Calculated properties

Task: estimate the r2SCAN+D3(BJ) result for a neutral In vacancy (next to 2 As and 2 P) in In5N2PAs2 (space group Imm2) (30-atom cell, from the pure elements).
Answer: formation enthalpy 3.53 eV